{"compound": "GaCrVO4F", "space_group": "C2/m, #12", "system": "temperature: 300", "method": "Boltzmann equation in the hybrid HSE06", "mean width of the phonons, as a share of their frequency, in HSE06 at 300 K [%]": 0.7, "share of the lattice thermal conductivity that is tunnelling between modes at 300 K by the Boltzmann equation in HSE06 [%]": 1.17}
{"compound": "GaCrVO4Cl", "space_group": "C2/m, #12", "system": "temperature: 300", "method": "Boltzmann equation in the hybrid HSE06", "mean width of the phonons, as a share of their frequency, in HSE06 at 300 K [%]": 0.8, "share of the lattice thermal conductivity that is tunnelling between modes at 300 K by the Boltzmann equation in HSE06 [%]": 1.35}
{"compound": "tin germanide (Sn17Ge2)", "space_group": "P1, #1", "system": "temperature: 300", "method": "Boltzmann equation in the hybrid HSE06", "mean width of the phonons, as a share of their frequency, in HSE06 at 300 K [%]": 2.3, "share of the lattice thermal conductivity that is tunnelling between modes in HSE06 at 300 K [%]": 15}
{"compound": "barium monoferrite", "space_group": "P2_1, #4", "system": "temperature: 300", "method": "Boltzmann equation in the hybrid HSE06", "mean width of the phonons, as a share of their frequency, in HSE06 at 300 K [%]": 4.2, "share of the lattice thermal conductivity that is tunnelling between modes in HSE06 at 300 K [%]": 37}
{"compound": "thallium gold sulfide (Tl2Au4S3)", "space_group": "Pmmn, #59", "system": "temperature: 300", "method": "Boltzmann equation in the hybrid HSE06", "mean width of the phonons, as a share of their frequency, in HSE06 at 300 K [%]": 8.9}
{"compound": "AlV3O6F2", "space_group": "Pmma", "system": "temperature: 300", "method": "Boltzmann equation in the hybrid HSE06", "mean width of the phonons, as a share of their frequency, in HSE06 at 300 K [%]": 1.1, "share of the lattice thermal conductivity that is tunnelling between modes at 300 K by the Boltzmann equation in HSE06 [%]": 2.82}
{"compound": "copper aluminum fluoride (CuAlF5)", "space_group": "C2/c, #15", "system": "temperature: 300", "method": "Boltzmann equation in the hybrid HSE06", "mean width of the phonons, as a share of their frequency, in HSE06 at 300 K [%]": 3.5, "share of the lattice thermal conductivity that is tunnelling between modes at 300 K by the Boltzmann equation in HSE06 [%]": 18.01}
{"compound": "TlIr3Sb2Te6", "space_group": "C2/m, #12", "system": "temperature: 300", "method": "Boltzmann equation in the hybrid HSE06", "mean width of the phonons, as a share of their frequency, in HSE06 at 300 K [%]": 3.2, "share of the lattice thermal conductivity that is tunnelling between modes in HSE06 at 300 K [%]": 3.00}
{"compound": "dimolybdenum trioxide", "space_group": "R-3c, #167", "system": "temperature: 300", "method": "Boltzmann equation in the hybrid HSE06", "mean width of the phonons, as a share of their frequency, in HSE06 at 300 K [%]": 1.8, "share of the lattice thermal conductivity that is tunnelling between modes at 300 K by the Boltzmann equation in HSE06 [%]": 3.46}
{"compound": "LiAlSi7As2", "space_group": "P6_3mc, #186", "system": "temperature: 300", "method": "Boltzmann equation in the hybrid HSE06", "mean width of the phonons, as a share of their frequency, in HSE06 at 300 K [%]": 0.6, "share of the lattice thermal conductivity that is tunnelling between modes at 300 K by the Boltzmann equation in HSE06 [%]": 0.59}
{"compound": "Tl2CuAsO4", "space_group": "P2_1/c, #14", "system": "temperature: 300", "method": "Boltzmann equation in the hybrid HSE06", "remark": "relaxed again to a c axis 12% longer than its try's", "mean width of the phonons, as a share of their frequency, in HSE06 at 300 K [%]": 19.5}
{"compound": "dysprosium hafnium molybdenum oxide (Dy4HfMo3O14)", "space_group": "R-3, #148", "system": "temperature: 300", "method": "Boltzmann equation in the hybrid HSE06", "mean width of the phonons, as a share of their frequency, in HSE06 at 300 K [%]": 13.0}